First-principles data

- product surface of O-H* + MoO2Br2 → O-MoO2Br* + HBr on methylated amorphous SiO2 (a model for SiOCH with 2.8 Si-CH3 and 1.4 OH per square nanometer), reaction MoO2Br* + H2 → MoHO2* + HBr, 1.45 nm² cell, gas at 10 Pa: transition-state theory on HSE06-D3(BJ)//r²SCAN+rVV10 (remark: not checked against measurements; one patch of a glass that a learned potential made; the slab may have a lower form) Arrhenius activation energy of the reaction from the adsorbed state at 250 °C 1.43 eV, log10 k_fwd (k_fwd in s⁻¹, adsorbed reactant) at 250 °C -4.0, log10 of the rate constant of the reverse reaction in s⁻¹ at 250 °C 8.7, activation energy from the local Arrhenius slope for gaseous product desorption at 250 °C 0.33 eV, log10 of the desorption rate constant of the gaseous product in s⁻¹ at 250 °C 11.3, base-10 logarithm of the reactive sticking coefficient, 250 °C -16.4